Calculated properties

Crystal, Symmetry, Case, Functional, Result
barium bromide Ba2Br5, Ibam, -2.25% biaxial strain parallel to (001), DFT (r2SCAN), d_max from Br to its first coordination shell 3.849 Å; relative change in the (001) interplanar spacing 0.988 %
Cd3PBrI2, Pm, uniaxial strain ε = +0.75% along [010], DFT (r2SCAN), d_max from Br to its first coordination shell 2.864 Å; average Poisson strain -0.266 %
Rb2ZrCl2Br4, C2/m, -1% uniaxial strain along [010], DFT (r2SCAN), d_max from Br to its first coordination shell 2.641 Å; average Poisson strain 0.260 %
TlCdFBr2, P2_1/m, -0.5% biaxial strain parallel to (001), r²SCAN+rVV10, d_max from Br to its first coordination shell 2.858 Å; relative change in the (001) interplanar spacing 0.735 %